Calculated properties

Calculations on Mg$_{Ga}$-Mg$_{Ga}$ in zinc-blende gallium(III) phosphide (charge -1, spin 1/2, about C2v symmetry, nucleus: P with 4 Ga at 2.35 to 2.37 Å, 3.76 Å from the atom with the most spin, mean of 4 alike) with HSE (remark: probably depends on the cell's size; the isotropic part lacks core polarization) yield a smallest-magnitude principal value of the ³¹P hyperfine tensor of -4.45 MHz, an intermediate-magnitude principal value of the ³¹P hyperfine tensor of -4.77 MHz and a strongest principal phosphorus-31 hyperfine coupling of 27.6 MHz.